Formula  Case  Method  Remark  Binding energy of occupied level 43 (counted from the highest, with levels of like energy grouped) [eV]  Binding energy of occupied level 44 (counted from the highest, with levels of like energy grouped) [eV]  Binding energy of occupied level 45 (counted from the highest, with levels of like energy grouped) [eV]  Binding energy of occupied level 46 (counted from the highest, with levels of like energy grouped) [eV]  Binding energy of occupied level 47 (counted from the highest, with levels of like energy grouped) [eV]  Binding energy of occupied level 48 (counted from the highest, with levels of like energy grouped) [eV]
gaseous CoF(iPr-amd)  name: (N,N'-diisopropylacetamidinato)fluorocobalt  G0W0@ωB97X-D3(BJ)//ωB97X-D3(BJ)  not checked against measurements  17.0  17.7  19.0  20.4  22.5  23.8